Computed values

At the DFT (PBEsol) level, monoclinic ordered Mg0.25Zn0.75Se [Cm, no. 8] shows a CBM effective mass of 0.11 m₀.

At the DFT (PBE) level, monoclinic In1 N6 Sc5 [P2/m, no. 10] ([010] axis strained uniaxially by -1%) shows an atomic volume of 11.7 Å³/atom.

At the PW91 level, orthorhombic Ag2 Mg1 [Cmcm, no. 63] (12 GPa) shows a DOS near E_F (about ±0.2 eV) of 0.296 states/eV per atom.

According to DFT-LDA, tetragonal Cd1 O2 Sn1 [I4mm, no. 107] has an arithmetic mean of the Voigt and Reuss shear moduli of 22.87 GPa, an E_Hill of 63.27 GPa, an elastic stiffness c11 of 106.5 GPa, an elastic stiffness c12 of 102.4 GPa and an elastic stiffness c13 of 54.17 GPa.

According to PBE+D3(BJ), rhombohedral ordered In0.5Ga0.5Se [R3m, no. 160] (under biaxial strain of +2% in the (0001) plane) has a strain energy E_s of 5.309 meV per atom and an avg. in-plane stress (+ = tension) of 1.638 GPa.

According to DFT (PBEsol), orthorhombic ordered Hf0.75Ti0.25C [Pmmm, no. 47] (under biaxial strain of +1% in the (001) plane) has a DOS near E_F (about ±0.2 eV) of 0.147 states/eV per atom, a strain energy E_s of 3.995 meV per atom and an avg. in-plane stress (+ = tension) of 5.490 GPa.

According to DFT (PBEsol), tetragonal Al1 Th2 [I4/mcm, no. 140] has a frequency of the lowest Γ-point optical mode (negative values denote imaginary frequencies) of 71.40 1/cm.

According to DFT (PBEsol), trigonal SnO2 (tin(IV) oxide) [P3_221, no. 154] has a CBM effective mass of 0.31 m₀. In the lab, SnO2 (P42/mnm) shows an electron mass of 0.3 m_e (density-of-states).